BBaS3 [No. 14] was studied in the Bethe-Salpeter equation (on r2SCAN's bands), where its BSE binding energy of the lowest singlet exciton equals 0.948 eV, its first bright exciton energy above S1 equals 703 meV, its offset above S1 of the lowest singlet exciton that is not optically dark equals 0.000 meV and its exciton singlet–triplet splitting equals 502.1 meV.
Within the Bethe-Salpeter equation (on r2SCAN's bands), α-O7Si2Y2 (gap: HSE06) is found to have a BSE binding energy of the lowest singlet exciton of 1.062 eV, a first bright exciton energy above S1 of 393 meV, an offset above S1 of the lowest singlet exciton that is not optically dark of 0.000 meV, a total oscillator strength per unit volume of the lowest-energy bright exciton of 0.33 per nm³, a lowest bright exciton oscillator strength for optimally polarised light of 1.0 per nm³ and an exciton singlet–triplet splitting of 42.7 meV.
Within the Bethe-Salpeter equation (on r2SCAN's bands), GeKNaO3 [No. 33] is found to have a BSE binding energy of the lowest singlet exciton of 0.971 eV, a first bright exciton energy above S1 of 0.000 meV, an offset above S1 of the lowest singlet exciton that is not optically dark of 0.000 meV, a total oscillator strength per unit volume of the lowest-energy bright exciton of 0.27 per nm³, a lowest bright exciton oscillator strength for optimally polarised light of 0.8 per nm³ and an exciton singlet–triplet splitting of 305.6 meV.
the strontium niobium oxide Sr5Nb4O15 [No. 165] was studied in the Bethe-Salpeter equation (on r2SCAN's bands), where its BSE binding energy of the lowest singlet exciton equals 0.826 eV, its first bright exciton energy above S1 equals 114 meV, its offset above S1 of the lowest singlet exciton that is not optically dark equals 114 meV, its total oscillator strength per unit volume of the lowest-energy bright exciton equals 0.24 per nm³, its lowest bright exciton oscillator strength for optimally polarised light equals 0.4 per nm³ and its exciton singlet–triplet splitting equals 151.9 meV.
LaPSe4 [P21/m] was studied in the Bethe-Salpeter equation (on r2SCAN's bands), where its BSE binding energy of the lowest singlet exciton equals 0.264 eV, its offset above S1 of the lowest singlet exciton that is not optically dark equals 0.000 meV and its exciton singlet–triplet splitting equals 73.2 meV.
SrCrO4 [P21/c] was studied in the Bethe-Salpeter equation (on r2SCAN's bands), where its BSE binding energy of the lowest singlet exciton equals 2.542 eV, its first bright exciton energy above S1 equals 489 meV, its offset above S1 of the lowest singlet exciton that is not optically dark equals 489 meV, its total oscillator strength per unit volume of the lowest-energy bright exciton equals 0.14 per nm³, its lowest bright exciton oscillator strength for optimally polarised light equals 0.4 per nm³ and its exciton singlet–triplet splitting equals 419.1 meV.
the bismuth zinc vanadium oxide BiZn2VO6 [No. 2] (gap: HSE06) was studied in the Bethe-Salpeter equation (on r2SCAN's bands), where its BSE binding energy of the lowest singlet exciton equals 0.699 eV, its first bright exciton energy above S1 equals 127 meV, its offset above S1 of the lowest singlet exciton that is not optically dark equals 31 meV, its total oscillator strength per unit volume of the lowest-energy bright exciton equals 0.22 per nm³, its lowest bright exciton oscillator strength for optimally polarised light equals 0.6 per nm³ and its exciton singlet–triplet splitting equals 190.7 meV.
Within the Bethe-Salpeter equation (on r2SCAN's bands), rock salt SeSr is found to have a BSE binding energy of the lowest singlet exciton of 0.287 eV, a first bright exciton energy above S1 of 20 meV, an offset above S1 of the lowest singlet exciton that is not optically dark of 20 meV, a total oscillator strength per unit volume of the lowest-energy bright exciton of 4.15 per nm³, a lowest bright exciton oscillator strength for optimally polarised light of 4.2 per nm³ and an exciton singlet–triplet splitting of 64.5 meV.